DFT results

Formula & Space group & System & Functional & Remark & Result \\
\hline
tetragonal intermetallic TiNbRu2 & P4/mmm & - & PBEsol & - & V/N 15 A^3/atom \\
trigonal intermetallic HfPdIn & P31m & lead replacing indium, 1 out of 9 & r²SCAN & - & near-Fermi-level density of states (DOS, window half-width ≈ 0.4 eV) 0.451 states/eV per atom \\
AuCu3-type In3Yb & - & (111) surface, thickness t = 10.5 Å & MVS & - & WF 3.9 eV \\
monoclinic GeSi5 & P2 & - & HSE06 & - & calculated max. energy gap near EF 1.030 eV; calculated E_gap (HOMO-LUMO) 1.030 eV \\
monoclinic Sc5Si6 (scandium silicide) & P2/m & titanium replacing scandium (site 2 of 3), 1 out of 20 & LDA & doubtful: it includes the strain energy of another functional's geometry & substitution energy E_sub 0.4 eV \\
rhombohedral FeCo3N (iron cobalt nitride) & R-3m & - & r²SCAN & - & near-Fermi-level density of states (DOS, window half-width ≈ 0.4 eV) 0.621 states/eV per atom; spin polarisation of the electronic states near the Fermi level -77.38 %; maximum local spin moment 3.245 μ_B \\
B1 PbSe & - & platinum replacing lead, 1 out of 16 & RS-DDH & doubtful & cell spin magnetic moment 2 μ_B; maximum local spin moment 0.855 μ_B \\
NiCu2Sn4 & C2/m & (010) surface, 6.2 Å film & HSE06 & doubtful: it includes the strain energy of another functional's geometry & surface formation energy 0.9 J/m2 \\
tetragonal Ir3Si (iridium silicide) & I4/mcm & bismuth replacing silicon, 1 out of 8 & TM & - & near-Fermi-level density of states (DOS, window half-width ≈ 0.4 eV) 0.568 states/eV per atom \\
monoclinic intermetallic Ti5Co2 & C2/c & neutral antisite cobalt on the titanium sublattice (13-fold site), 28-site supercell, μ_Co at the Co-rich limit & PBEsol & doubtful: it relaxed to a cell whose proportions differ from the given one's by over 8% & formation energy -0.2 eV \\
cubic intermetallic TiVWMn & F-43m & chromium replacing manganese, 1 out of 8 & PBEsol & - & near-Fermi-level density of states (DOS, window half-width ≈ 0.4 eV) 1.099 states/eV per atom \\
Pt2Te & P63/mmc & (11-20) surface, 7.8 Å film & PBEsol & - & surface formation energy 1.2 J/m2 \\